Computed values

r2SCAN+U+rVV10 gives CsAgMn2Cl6 (C2/c) an average Bader charge of Cs of 0.88 e, an average Bader charge of Ag of 0.62 e, an average Bader charge of Mn of 1.44 e and an average Bader charge of Cl of -0.73 e.

r2SCAN meta-GGA gives NbRuRhGe (I-4m2) an average Bader charge of Nb of 1.35 e, an average Bader charge of Ru of -0.59 e, an average Bader charge of Rh of -0.68 e and an average Bader charge of Ge of -0.07 e.

r2SCAN meta-GGA predicts that Ni4Fe3 (Immm) has an average Bader charge of Fe of 0.36 e and an average Bader charge of Ni of -0.27 e.

r2SCAN meta-GGA predicts that GaRuNiTi (F-43m) has an average Bader charge of Ti of 1.42 e, an average Bader charge of Ni of -0.49 e, an average Bader charge of Ru of -1.13 e and an average Bader charge of Ga of 0.19 e.